First-principles data

When a neutral selenium-site vacancy (next to 3 W) in WNbS2Se2 (P3m1) (24-atom supercell) is calculated with DFT (PBEsol), the density of electronic states g(E) within roughly 0.4 eV on either side of the Fermi level is 0.447 states/eV per atom. When the hexagonal molybdenum phosphide (11-20) surface (8.0 Å thick film) is calculated with DFT (PBEsol), the work function is 4.6 eV. When the ordered AlP0.2As0.8 (010) surface (Cm) (8.0 Å thick film) is calculated with DFT (PBE), the EA is 4.3 eV. When Al6As3Sb2P (Cm) is calculated with PBE+D4, the volume per atom is 24 Å³ per atom. We ran r2SCAN meta-GGA on a neutral Cu vacancy (next to 4 Al and 4 Cu) in NiCu2Al (F-43m) (32-atom cell, from the pure elements) (remark: doubtful: it includes the strain energy of another functional's geometry) and found that its defect formation enthalpy ΔHf is 0.6 eV. When ordered Na0.5Li0.5Cl (P4/mmm) is calculated with PET-OMat-S (machine-learned potential), the volume per atom is 20 Å³ per atom. When arsenic incorporated on the silicon sublattice (site 3 of 4) in Pt3ZrSi4 (Pm) (substitution level 1/16) is calculated with r2SCAN meta-GGA, the lattice parameter along the a axis is 5.693 Å, the lattice parameter b is 3.666 Å, the c-axis lattice parameter is 6.285 Å, the mean distance between the dopant and its 8 nearest neighbours is 2.769 Å and the ΔV_atom/V_atom is 0.987 %. We ran SCAN on tin incorporated on the nickel sublattice in pyrite-type nickel disulfide (substitution level 1/8) and found that its density of electronic states g(E) within roughly 0.4 eV on either side of the Fermi level is 0.675 states/eV per atom.